Computed values

| Crystal | Symmetry | System | measured | Theory | Remark | Computed band gap [eV] |
|---|---|---|---|---|---|---|
| Ga2S3 (gallium(III) sulfide) | Cmc21 | nanosheet, 1-layer | bulk Ga2S3 (Cc): band gap = 2.8 eV | HISS | - | 3.4 |
| KAgLa2Cd2F12 | P-6 | - | - | BLYP | - | 2.9 |
| MoBiF6 (10-10) surface | R-3 | slab thickness = 4.9 Å | - | HSE06 | - | 3.2 |
| BaSc2S3 (11-20) surface | P-3m1 | slab thickness = 3.8 Å | - | HSE06 | - | 0.0 |
| SrTiF6 | R-3m | (11-20) surface, 10.7 Å film | - | HISS | - | 7.5 |
| CaScTiPt2 (100) surface | I-4m2 | slab thickness = 13.1 Å | - | HISS | - | 0.0 |
| InSn2 (001) surface | I4/mmm | slab thickness = 14.7 Å | - | HSE06 | - | 0.0 |
| B1 sodium bromide | - | - | band gap = 7.5 eV (rock-salt, approximate) | HSE06@PBE | - | 5.3 |
| Nb5IrRh4 | P4/mmm | (101) surface, 5.6 Å film | - | HSE06 | - | 0.0 |
| La2Ni | C2/m | (110) surface, 7.0 Å film | - | PBEsol | - | 0.0 |
| Cs4CaF5 (001) surface | I4/m | slab thickness = 4.5 Å | - | GAM | - | 0.0 |
| SbAlTe3 | P21/m | (010) surface, 8.1 Å film | - | HSE06 | - | 1.8 |
| hexagonal Laves phase Be2Re | - | - | - | HISS | - | 0.0 |
| Pb3TeSeBr2 | P-1 | - | - | DD-RSH-CAM | - | 1.6 |
| LaY2In6 (10-10) surface | P6/mmm | slab thickness = 22.1 Å | - | HSE06 | - | 0.0 |
| SrInSn4 (010) surface | Immm | slab thickness = 7.0 Å | - | r2SCAN | - | 0.0 |
| MoCu5 (110) surface | P4/mmm | slab thickness = 3.6 Å | - | HSE12s | - | 0.0 |
| Heusler ZrNi2In | Fm-3m | (110) surface, 4.4 Å film | - | r2SCAN | - | 0.0 |
| CaCu2O3 | Pmmn | - | - | SG4 | - | 0.0 |
| Al2In2SbTe3 | Imm2 | - | - | r2SCAN | - | 0.0 |
| Y5ScCu4 | P4/mmm | (110) surface, 9.7 Å film | - | HSE06 | - | 0.0 |
| HgZnSSe (110) surface | P2221 | slab thickness = 16.3 Å | - | HSE06 | - | 1.7 |
| thortveitite-type calcium pyroarsenate (110) surface | - | slab thickness = 16.6 Å | - | HISS | doubtful: the cells may differ in a second way, such as a distortion that only some of them made, so their differences needn't come from the stated change | 6.7 |
| CePd2Si2 | I4/mmm | (100) surface, 4.1 Å film | bulk CePd2Si2 (I4/mmm): band gap = 0 eV (a metal, no gap) | HSE06 | - | 0.0 |
| K3RbNa2Ir2Br12 | Cm | - | - | HSE06 | - | 3.2 |
| PdNi2B (010) surface | Cmcm | slab thickness = 8.3 Å | - | HSE06 | - | 0.0 |
| RbCdSbBr3Cl3 | P1 | - | - | HSE06 | - | 4.0 |
| Ti2NbMoC4 | R-3m | - | - | HSE06 | - | 0.0 |
| HfSbSe4 | C2/m | sheet, 4 layers | - | r²SCAN+D3(BJ) | - | 0.0 |
| VMoGe4 | Cmme | - | - | rSCAN | - | 0.0 |
| AuAg4 (110) surface | I4/mmm | slab thickness = 4.1 Å | - | LDA | - | 0.0 |
| NiBi2O6 (001) surface | P42/mnm | slab thickness = 19.5 Å | - | PBEsol | - | 0.0 |